Simulation summary

We ran r2SCAN with HSE06 band edges on interstitial W in HfO2 in P42/nmc (remark: a lower state may be missing; spin-orbit coupling matters here, and is left out; less sure for a partly filled d or f shell; the host's gap may be too narrow) and found that its (4+/2+) CTL above the VBM is 3.17 eV and its (4+/2+) CTL below the CBM is 3.20 eV.
We ran r2SCAN+rVV10//rev-vdW-DF2 on SiHF* on Rh(211) (remark: the same calculation in rev-vdW-DF2 missed its lab check; some starts fell apart, so it may be short-lived; the slab's lower magnetic state isn't used) and found that its formation energy referenced to gas-phase HF, SiH4 and H2 is -3.70 eV.